crystal; symmetry; functional; remark; enthalpy of mixing ΔH_mix from the F4̄3m end members CdTe and CdSe [meV/atom]
Cd4TeSe3; P-43m; WC; doubtful: it includes the strain energy of another functional's geometry; 10.81
Cd4Te3Se; P-43m; WC; doubtful: it includes the strain energy of another functional's geometry; 10.01